DFT results

At the PET-MAD-S 1.6 (machine-learned potential) level, LuCuSe2 (space group R-3m) shows an energy of formation of -1.2 eV per atom.